DFT results

BaCa2Sn (Cmcm) / rev-vdW-DF2 / DOS within ~0.2 eV of EF 0.561 states/eV per atom
CoRu₂Mo (P6̄m2), (112̄0) face, 8.1 Å slab / r²SCAN+rVV10 / DOS within ~0.2 eV of EF 0.849 states/eV per atom / spin polarisation near the Fermi level -20.51 % / highest spin magnetic moment among all atomic sites 2.135 Bohr magnetons